Crystal & Case & Theory & Remark & ¹⁷⁷Hf Fermi contact hyperfine interaction [MHz] & ¹⁷⁷Hf dipolar HFC A_dip (A∥ = A_iso + 2A_dip) [MHz] \\
\hline
monoclinic hafnium oxide & yttrium-fluorine pair (YHf–FO), charge +1, spin 1/2, on the O site with 3 Hf at a mean 2.08 Å, about C1 symmetry, nucleus: Hf with 7 O at 2.06 to 2.18 Å, 2.13 Å from the atom with the most spin & DD-PBE0 on HSE06 geometries & the isotropic part lacks core polarization & -20.3 & 0.82 \\